We ran DFT-HSE06 on a platinum atom occupying a ruthenium lattice site in Ba₂LaRuO₆ (R3̄) (1 of 4 replaced) (remark: not the ground state; doubtful: it includes the strain energy of another functional's geometry) and found that its substitution energy is 2.72 eV.